Calculated properties

formula, method, remark, "niobium self-interstitial migration barrier, [1-20] direction [eV]"
Nb self-diffusion along the Σ5 (210)[001] symmetric tilt grain boundary in bcc Nb, DFT-PBEsol, the same calculation in r2SCAN missed its lab check; may depend on the cell's width, 1.73